We ran HSE06 on the (010) surface of CuFe2S3 in Pnma (4.8 Å film) (remark: doubtful) and found that its electron affinity χ is 5.04 eV.
We ran r2SCAN on K2TlCl3 in Immm and found that its heat of formation is -1.88 eV/atom.
When the (100) face of Ti-Mo-Ga compound TiMo2Ga2 in P4/mbm (film thickness 13.3 Å) is calculated with r2SCAN, the calculated E_gap is 0.00 eV.
We ran HSE06 on the (010) face of Ta-W compound Ta5W in Cmmm (film thickness 6.9 Å) (remark: doubtful: it includes the strain energy of another functional's geometry) and found that its surface energy σ is 2.74 J m-2.
When a S dopant on a F site (next to 1 Al) in weberite (Na2MgAlF7) (1/28 substitution) is calculated with PBEsol, the energy of substitution is 5.97 eV.
We ran r2SCAN on the lead tin sulfide PbSnS2 in P4/mmm and found that its calculated E_gap is 0.00 eV. Experimentally, PbSnS2 (Pnma) has an optical gap of 1.05 eV.
We ran r2SCAN+rVV10 on a neutral F interstitial in Rb2CdSnTe4 in I-42m (32-atom cell, from the pure elements) (remark: doubtful) and found that its formation energy E_f is -1.87 eV.
When the (001) face of yttrium cobalt aluminum germanide Y2CoAl4Ge2 in I4/mmm (film thickness 9.7 Å) is calculated with r2SCAN, the surface energy σ is 1.04 J m-2.
We ran PET-OMat-S (machine-learned potential) on the rubidium silver carbide RbAgC2 in P4/mmm and found that its heat of formation is 0.30 eV/atom.
When Ba3 Hg1 Mg3 N3 Sr3 Zn2 in Pmmm is calculated with PBEsol, the theoretical density is 4.952 g/cc, the mean NN distance is 2.612 Å, the unit-cell parameter a is 4.135 Å, the b-axis lattice constant is 5.462 Å, the c is 16.65 Å and the average distance between Zn and its 8 nearest neighbours is 3.457 Å.
We ran r2SCAN+SOC on a Ti dopant on a Sb site in enargite-type Cu3SbS4 (1/4 substitution) and found that its mean density of states in a window of roughly ±0.4 eV centred on E_F is 0.359 states/eV per atom.
We ran WC on a neutral P monovacancy (site 4 of 4) in indium gallium phosphide InGa6P7 in Imm2 (28-atom cell, μ_i = μ_i(pure element)) (remark: doubtful: it includes the strain energy of another functional's geometry) and found that its formation energy E_f is 2.45 eV.
When As substituting for Sb (next to 2 Ga and 2 In) in InGa4P2Sb3 in Cm (1 in 9) is calculated with LDA (remark: doubtful: it includes the strain energy of another functional's geometry), the energy of substitution is -0.39 eV.
We ran r2SCAN on the (11-20) face of hafnium niobium indium carbide HfNbInC in P-3m1 (film thickness 4.8 Å) and found that its surface energy σ is 2.22 J m-2.
We ran PBEsol on In5P3As2 in C2/m and found that its unit-cell parameter a is 6.742 Å, its b-axis lattice constant is 3.899 Å and its c is 16.32 Å.
We ran PBEsol on a neutral Ga monovacancy (site 3 of 3) in Al1 As1 Ga5 N5 in P3 (supercell size: 36 atoms) (remark: doubtful: the moment doesn't fit the electron count, so bands are partly filled on this k-mesh) and found that its calculated largest energy gap near the Fermi level is 1.269 eV and its calculated gap between the highest occupied and lowest unoccupied levels is 0.000 eV.
When a (110)-oriented tetragonal YSi2 surface (film thickness 13.8 Å) is calculated with r2SCAN, the mean density of states in a window of roughly ±0.2 eV centred on E_F is 0.432 states/eV per atom.
We ran LDA on orthorhombic GeS (remark: doubtful: it includes the strain energy of another functional's geometry) and found that its heat of formation is -0.36 eV/atom. In the lab, it shows a formation enthalpy of -69 kJ/mol (298 K).
We ran r2SCAN on the (110) surface of ZrPtPdIn in F-43m (4.6 Å film) and found that its surface energy σ is 1.35 J m-2.
We ran WC on a thin film exposing the (100) face of Pd-Ni compound PdNi4 (approximately 7 Å thick, {211} in cubic notation, with iron replacing the outermost nickel) and found that its magnetic moment is 1.07 μB per atom.
When the neutral O self-interstitial in yttrium copper oxide YCu7O12 in Im-3 (supercell size: 40 atoms) is calculated with r2SCAN, the maximum atomic displacement in the host lattice is 0.640 Å.
We ran r2SCAN+rVV10 on Pt substituting for Ni in MnNiP in P-62m (16.7% Pt) and found that its mean density of states in a window of roughly ±0.4 eV centred on E_F is 0.547 states/eV per atom, its spin polarization near the Fermi level is -17.76 %, its net μ_spin per cell is 17.68 μB and its highest spin moment of any atom is 3.091 μB.
We ran HSEsol on a (100)-oriented ordered Mg0.2Zn0.8S0.8Se0.2 surface in Imm2 (film thickness 3.9 Å) and found that its electron affinity χ is 2.97 eV.
When B2 C1 Fe3 Sc6 Zn3 in C2/m is calculated with PBEsol (remark: doubtful: the cell and its end members may not have kept one structure), the mixing energy relative to Sc2FeZnC and Sc2FeZnB in the P4/mmm structure is -0.317 meV/atom.